Simulation summary

## L21 TiRu2Ge, applied [110]–[001] shear of +3.6%
optB88-vdW results
near-Fermi-level density of states (DOS, window half-width ≈ 0.2 eV): 0.069 states/eV per atom
energy difference ΔE with respect to the unstrained lattice: 5.982 meV per atom
stress in shear: 3.791 GPa